Calculated properties

Within PBE0-D3(BJ)//ωB97X-D3(BJ), the gas-phase dissociative ionization e⁻ + SbHBr2 → SbBr2 + H⁺ + 2 e⁻ (remark: not checked against measurements) is found to have a thermodynamic energy threshold E_thr at 0 K of 16.10 eV.

The vacancy-mediated V self-diffusion jump in vanadium trialuminide (Al₃V) (space group I4/mmm) (3.75 Å jump with fractional vector -1, 0, 0, D022 structure) was studied in PBEsol + a wind-force scattering model (remark: the same calculation in r2SCAN missed its lab check; the scattering model may not suit this case; may be far off, as the crystal has few carriers; rough, as the atom's moment jumps along the path; the functionals differ widely; not relaxed in its magnetic state; its sign is often wrong in transition metals), where its electron-wind coefficient K = Z*_wind ρ for current along the jump (negative for a push along the electron flow) equals -413 uOhm cm.

Tris(dimethylamino)silane adsorbed on a full inhibitor layer of (dimethylamino)trimethylsilane (bound by SiMe3(NMe2) → SiC5H14N* + ½ H2; 2.0 per nm²), less one molecule per cell, on bare tungsten(110) (1.48 nm² cell) was studied in transition-state theory on rev-vdW-DF2//r²SCAN+rVV10 (remark: not checked against measurements; with estimated vibrations), where its Arrhenius activation energy of molecular desorption at 250 °C equals 1.12 eV, its base-10 logarithm of the rate constant for desorption of the intact molecule in s⁻¹ at 150 °C equals 7.7, its base-10 logarithm of the rate constant for desorption of the intact molecule in s⁻¹ at 250 °C equals 10.3 and its base-10 logarithm of the rate constant for desorption of the intact molecule in s⁻¹ at 350 °C equals 12.0.

(cyclopentadienyl)tris(dimethylamido)hafnium adsorbed on a full inhibitor layer of 1,2,4-triazole (bound by triazole → C2H3N3*; 3.8 per nm²) on bare ruthenium(0001) (1.57 nm² cell) was studied in optB88-vdW//r²SCAN+rVV10 (remark: not checked against measurements), where its energy of molecular adsorption, with negative values meaning bound equals -1.09 eV.

Within CCSD(T)//ωB97X-D3(BJ), the gas-phase ion-pair formation e⁻ + AlH2(NMe3) → AlH(NMe3)⁺ + H⁻ + e⁻ (remark: not checked against measurements) is found to have a thermodynamic energy threshold E_thr at 0 K of 8.07 eV.

Within HSE06 on r²SCAN geometries, an In atom (bonded to 5 O; 3.51 Å from the defect) at interstitial H (charge -1; as H on metal; nearest metals Ga at 1.6 Å, Ga at 2.1 Å, Zn at 3.3 Å, In at 3.3 Å and Ga at 3.3 Å) in amorphous InGaZnO₄ (remark: such values missed their lab check, which had only other elements; a learned potential made the glass; usually not the lowest form at this charge) is found to have a C_Q (e²qQ/h) of ¹¹⁵In of 288 MHz.

Within r²SCAN+rVV10, B and La co-doped wurtzite AlN (4.17% and 4.17% of cation sites, respectively) (stress-free, one quasi-random Al44B2La2N48 cell) is found to have a volume per cation of 21.04 Å3, a c/a of 1.604 and a mean u parameter of 0.3812.

Within r²SCAN with half a core hole, an O atom (of a hydroxyl; neighbours In at 2.25 Å (which has 5 O), In at 2.30 Å (6 O), In at 2.35 Å (6 O); H at 0.996 Å; 1.0 Å from the defect) at interstitial H (charge +1; as a hydroxyl; nearest metals In at 2.6 Å, In at 2.6 Å, In at 2.9 Å, In at 3.0 Å and In at 3.2 Å) in amorphous In₂O₃ (1 eV broadening, energy scale calibrated to ZnO's measured peak) (remark: not checked against measurements; a learned potential made the glass) is found to have an O K-edge σ_abs at peak 1 of 2 of 0.80 Mb and an O K-edge XANES peak height (absolute cross section, 2nd of 2 peaks) of 1.43 Mb.